| Formula | Space group | Functional | Remark | net magnetization [Bohr magnetons per atom] |
|---|---|---|---|---|
| GdInO3 | P63cm | r2SCAN | the magnetic order is undecided | 0.47 |
| A-site-ordered perovskite Al₄Mn₃YO₁₂ | - | r2SCAN+U | - | 0.00 |
| monoclinic RuTb₂LiO₆ | P2₁/c, no. 14 | r2SCAN+rVV10 | 4f moments left out | 0.00 |
| orthorhombic Cd₉Rh₄Tb₁₁ | Cmmm, no. 65 | r2SCAN | 4f moments left out | 0.00 |